CSi, V_C-mediated O_C diffusion, 4H, 2+ charge state | HSE06 (remark: this method missed its lab check) | (0 0 1) in-plane migration barrier: 4.23 eV
monoclinic Al2O3 (C2/m, #12), migration of the Au interstitial, θ-phase, 1- charge state | r²SCAN (remark: In r2SCAN a form with the displaced host atom further from the guest, or the host further rearranged, lies up to 0.5 eV below the lowest compact form) | migration energy (Em) parallel to [0 1 0]: 0.94 eV | Em in the (2 0 -1) plane (upper bound): 3.42 eV | upper limit of the migration energy for three-dimensional diffusion: 3.51 eV
HfO2, migration of the Ru interstitial, polar orthorhombic, 1+ charge state, unpaired electrons: 1 | RPA+ on r2SCAN's orbitals (remark: this method missed its lab check) | energy barrier to migration along [0 0 1]: 2.53 eV
monoclinic Ga2O3 (C2/m, #12), migration of the Pt interstitial, β-phase, neutral charge state | HSE06 | migration energy (Em) parallel to [0 1 0]: 0.92 eV